Simulation summary

PET-OMAD-S (machine-learned potential) predicts that Au4SnSb in C2/m has a Hill shear modulus of 11.20 GPa, an aggregate Young's modulus Y (VRH) of 32.43 GPa, a Poisson's ratio (Voigt–Reuss–Hill average) of 0.447, a speed of sound (longitudinal, polycrystalline) of 2.901 km s⁻¹, a transverse elastic wave velocity in the polycrystal of 0.897 km s⁻¹ and a θ_D^el of 111.2 K. PET-OMAD-S (machine-learned potential) gives LaLi4In in Cmmm a lowest zone-centre optic mode frequency (negative when imaginary) of -134.5 1/cm. r2SCAN predicts that HfTiZnCu in No. 99 has a phonon-induced electrical resistivity parallel to the basal plane at room temperature of 18.22 μΩ·cm, a 300 K lattice-scattering resistivity along c of 49.76 μΩ·cm, an EPC constant λ of 0.246 and an electron mean free path (EMFP) at room temperature of 8.345 nm. PBEsol gives MgCd2Hg2Se5 in No. 160 (remark: without LO-TO splitting) an ω_max(Γ) of 284 1/cm. r2SCAN gives InGaAl3Sb5 in No. 44 (remark: doubtful) a total (electronic + ionic) dielectric constant of 13. r2SCAN gives CrMo2Si in No. 40 a mass per unit volume of 8.338 g cm⁻³, a mean nearest-neighbor separation of 2.426 Å, a lattice parameter a of 4.826 Å, a b of 6.699 Å, a c-axis length of 6.701 Å and an avg. distance from Mo to its 14 NNs of 2.772 Å. PBEsol gives In2Al3As5 in I-4m2 (at 1 GPa) a computed minimum direct energy gap of 0.931 eV. PBEsol predicts that LiPbSeI in No. 160 has a formation enthalpy of -0.9 eV/atom. LDA predicts that Ga3AlP2Sb2 in No. 25 (remark: without LO-TO splitting) has an ω_max(Γ) of 398 1/cm. WC gives YGa4AlN6 in P3m1 a mean atomic volume of 12 Å3/atom. PET-OMat-S (machine-learned potential) predicts that Lu3FeSb in No. 221 has a bulk modulus B_0 of 55 GPa. AM05 predicts that RbCd2BO3BrCl in No. 146 has a transverse elastic wave velocity in the polycrystal of 1.617 km s⁻¹ and a θ_D^el of 180.5 K. HSE06 gives Na2Rh in No. 225 (remark: doubtful: the run may have ended in a false, metastable or unconverged electronic or spin state) a lowest zone-centre optic mode frequency (negative when imaginary) of 118.7 1/cm. PBEsol gives LaHS2 in No. 11 (-3% uniaxial strain along [100]) (remark: without LO-TO splitting) an ω_max(Γ) of 2556 1/cm. r2SCAN predicts that TaNi in No. 129 (+1.5% biaxial strain in the (001) plane) has a mean atomic volume of 14 Å3/atom. HSE06 predicts that PbCdSTe in No. 8 (on the lattice of PbGeSTe) (remark: doubtful: the k-points may have missed a band edge, or a crossing of bands) has a computed minimum direct energy gap of 0.924 eV. PBEsol gives γ-titanium aluminide in No. 123 a mass per unit volume of 3.928 g cm⁻³, a mean nearest-neighbor separation of 2.751 Å, a lattice parameter a of 3.318 Å, a c-axis length of 2.875 Å and an avg. NN distance at the Ti site (14 neighbors) of 2.931 Å. Experiment gives TiAl (tetragonal P4/mmm) a = 2.831, c = 4.067 Å (phase in multiphase Ta-doped Ti-Al alloy, XRD Rietveld refinement). Experiment gives TiAl (γ, tetragonal, P4/mmm) a density of 3.84 g/cm³. r2SCAN gives Fr2GeCl4 in No. 139 (remark: without LO-TO splitting) an ω_max(Γ) of 182 1/cm. PBEsol gives Ga2SSeTe in No. 8 a conduction-band effective mass of 0.15 m_0. HSE06 gives NbCo2Zn in No. 225 (+2.4% biaxial strain in the (001) plane) a computed E_g of 0.0 eV. HSE12s gives MgSb2 in No. 98 a conduction-band effective mass of 0.21 m_0. HSE06 gives Ti2PtCuAl2 in No. 187 a mean atomic volume of 15 Å3/atom. PBEsol predicts that LiLa2AgO2Se2 in No. 115 has a θ_D^el of 302.6 K. HSE06 gives ScZrSnN in No. 164 a lowest zone-centre optic mode frequency (negative when imaginary) of 65.19 1/cm.